1. CoAg2F6 (P42/mnm): r2SCAN+U DOS at the Fermi level 0.40 per eV per atom
2. Hf2TaC2 (C2/c): r²SCAN density of states at the Fermi level with spin-orbit coupling 0.32 per eV per atom, cohesive energy per atom with spin-orbit coupling (SOC) 7.78 eV per atom
3. Mg4Ag3F12 (Im-3): r²SCAN Bader volume averaged over Ag sites 16.3 Å^3, Bader volume averaged over Mg sites 4.5 Å^3, Bader volume averaged over F sites 13.5 Å^3
4. Sc2Ir5ZnB2 (P4/mbm): r²SCAN Ir–B nearest-neighbor distance 2.17 angstrom, Ir–Zn nearest-neighbor distance 2.61 angstrom, Sc–B nearest-neighbor distance 2.61 angstrom
5. Ga6Ag2Ba (Immm): r²SCAN formation energy per atom -0.20 eV per atom
6. VBaO3 (C2221): r2SCAN+U per-atom electron population of the occupied Ba(5p) states 5.9, occupied Ba 5p band center relative to the valence band maximum -11.79 eV, per-atom electron population of the occupied V(3d) states 3.0, occupied V 3d band center relative to the valence band maximum -3.79 eV, per-atom electron population of the occupied O(2p) states 5.0, occupied O 2p band center relative to the valence band maximum -3.67 eV
7. ZrCu2TlF8 (C2/m): r²SCAN Cu–F nearest-neighbor distance 1.95 angstrom, Zr–F nearest-neighbor distance 2.01 angstrom, Tl–F nearest-neighbor distance 2.84 angstrom
8. CuIrRh4 (C2/m): r²SCAN Bader volume averaged over Rh sites 13.9 Å^3, Bader volume averaged over Ir sites 14.9 Å^3, Bader volume averaged over Cu sites 10.7 Å^3
9. PaSrLi2Br8 (P-1): r2SCAN+rVV10 distance to the convex hull 52 meV/atom, energy of cohesion 3.84 eV per atom, density 4.16 g/cm3, spin-orbit-corrected formation energy per atom -1.841 eV per atom
10. smirnite (Bi2O5Te): r2SCAN+rVV10 elastic constant C11 82.0 GPa, elastic constant C12 35.2 GPa, elastic constant C13 33.6 GPa, elastic constant C22 93.5 GPa, elastic constant C23 36.4 GPa, elastic constant C33 105 GPa
11. RuBa2O2Se2 (C2/m): r²SCAN modulus of rigidity 28.7 GPa, Young's modulus E 73.4 GPa, negative ratio of transverse to axial strain 0.28, density 6.04 g/cm3, bulk modulus B 53.2 GPa, elastic anisotropy (universal index) 0.50
12. LaY4Al5 (P4/mmm): r²SCAN L* 83, a* 1, b* value 1, C*_ab 2
13. Ti4OS8Cl6 (C2/c): r2SCAN+rVV10 principal component of the electric field gradient at the oxygen site -3.15 ×10²¹ V/m², asymmetry parameter of the electric field gradient at O 0.01, abs(C_Q) for O 1.95 MHz, highest O NQR frequency 0.585 MHz
14. Nb3RuS6 (P6322): r²SCAN principal component of the electric field gradient at the ruthenium site 3.69 ×10²¹ V/m², asymmetry parameter of the electric field gradient at Ru 0.00, abs(C_Q) for Ru 41.0 MHz, highest Ru NQR frequency 12.3 MHz, principal component of the electric field gradient at the sulfur site 4.80 ×10²¹ V/m², asymmetry parameter of the electric field gradient at S 0.17
15. In2Pd6P (P-62m): r²SCAN per-atom electron population of the occupied P(3p) states 3.4, barycentre of the filled part of the P 3p band referenced to the Fermi energy -5.38 eV
16. Na2MnI2Br2 (Cmmm): r2SCAN+U+rVV10 average QTAIM charge of Na 0.87 e, average QTAIM charge of Mn 1.27 e, average QTAIM charge of I -0.68 e, average QTAIM charge of Br -0.82 e
17. C8H10CuN6S2 (P-1): r2SCAN+rVV10 atomic volume 10.7 Å³ per atom
18. BaRh4B (P6/mmm): r²SCAN average QTAIM charge of Ba 1.22 e, average QTAIM charge of Rh -0.31 e, average QTAIM charge of B 0.01 e
19. RuNdBa2O6 (Fm-3m): r²SCAN per-atom electron population of the occupied O(2p) states 5.0, occupied O 2p band center relative to the valence band maximum -2.46 eV
20. RuMnCr2 (Pmmm): r²SCAN imaginary dielectric function ε_2 (interband only) at 0.5 eV 49, imaginary dielectric function ε_2 (interband only) at 0.75 eV 33, imaginary dielectric function ε_2 (interband only) at 1 eV 33, imaginary dielectric function ε_2 (interband only) at 1.25 eV 30, imaginary dielectric function ε_2 (interband only) at 1.5 eV 25, imaginary dielectric function ε_2 (interband only) at 2 eV 24
21. Ag2SeCl (P21/c): r²SCAN principal component of the electric field gradient at the selenium site 47.3 ×10²¹ V/m², asymmetry parameter of the electric field gradient at Se 0.19, principal component of the electric field gradient at the chlorine site -7.53 ×10²¹ V/m², asymmetry parameter of the electric field gradient at Cl 0.27, abs(C_Q) for Cl 14.9 MHz, highest Cl NQR frequency 7.53 MHz
22. In2AgPt9 (P4/mmm): r²SCAN density of states at the Fermi level with spin-orbit coupling 0.92 per eV per atom
23. Ba2Au7Bi (P-4m2): r²SCAN L* 77, a* 0.00, b* value 8, C*_ab 8
24. Ir3Cr2V (Cmmm): r²SCAN unsigned on-site spin magnetic moment (Cr, w/ SOC) 2.53 μ_B
25. Au2AgNb (P4/mmm): r²SCAN formation energy per atom -0.12 eV per atom
26. Co6Fe (I4/mmm): r²SCAN bulk modulus B_0 204 GPa
27. Cs2PCl7 (Fm-3m): r2SCAN+rVV10 P–Cl nearest-neighbor distance 2.19 angstrom, d_NN(Cl–Cl) 3.02 angstrom, Cs–Cl nearest-neighbor distance 3.71 angstrom
28. In4La3Ca (P4/mmm): r²SCAN Bader volume averaged over Ca sites 15.2 Å^3, Bader volume averaged over La sites 26.5 Å^3, Bader volume averaged over In sites 36.8 Å^3
29. BaAgGaGe2 (I-4m2): r²SCAN C_abs/V of a small sphere in water (400–700 nm) 13 μm²/μm³, C_abs/V of a small sphere in water (700–1350 nm) 6.2 μm²/μm³
30. C10H8B2N4F4 (C2/m): r2SCAN+rVV10 distance to the convex hull 237 meV/atom, energy of cohesion 5.31 eV per atom, density 1.78 g/cm3
31. Ca2SrGe6 (P6/mmm): r²SCAN C_abs/V of a small sphere in water (400–700 nm) 16 μm²/μm³, C_abs/V of a small sphere in water (700–1350 nm) 10 μm²/μm³
32. Sn4Ag2La3 (C2/m): r²SCAN average QTAIM charge of La 1.48 e, average QTAIM charge of Ag -0.62 e, average QTAIM charge of Sn -0.80 e